DFT results

At the HSE06 with spin–orbit coupling level, the GaAsSb (Sb fraction 0.8125)/InP heterojunction (substrate: GaAs0.1875Sb0.8125(001)) shows a conduction band lineup (InP measured from GaAs0.1875Sb0.8125) of -0.227 eV, a valence band lineup (GaAs0.1875Sb0.8125 measured from InP) of 0.805 eV, a theoretical bandgap of GaAs0.1875Sb0.8125 of 0.549 eV and a theoretical bandgap of InP of 1.127 eV.
According to r2SCAN meta-GGA, Ti on AlGaAs2(110) has an interfacial energy σ of -0.83 J m⁻².
According to r2SCAN+rVV10 with HSE06 band edges, a rhombohedral KLaTe2 (10-14)/orthorhombic CsCuO (100) heterostructure has a valence band lineup (KLaTe2 measured from CsCuO) of 0.15 eV and a conduction band lineup (KLaTe2 measured from CsCuO) of -0.08 eV.
At the HSE06 with spin–orbit coupling level, MgSe0.1875Te0.8125/In0.125Al0.8125Ga0.0625Sb on MgSe0.1875Te0.8125(110) shows a valence band lineup (MgSe0.1875Te0.8125 measured from In0.125Al0.8125Ga0.0625Sb) of -1.495 eV, a theoretical bandgap of MgSe0.1875Te0.8125 of 2.877 eV and a theoretical bandgap of In0.125Al0.8125Ga0.0625Sb of 1.109 eV.